DFT results

Task: estimate the GGA-PBEsol result for Mg3CdO4 (Cmmm).
Answer: G_VRH 91.15 GPa, isotropic Young's modulus in the Voigt–Reuss–Hill (VRH) scheme 228.0 GPa, max. Γ phonon freq. (computed cell) 563.7 cm^-1, Hill-averaged Poisson ratio 0.251, longitudinal wave speed cL in a polycrystal 7.404 km/s and polycrystalline transverse sound velocity 4.272 km/s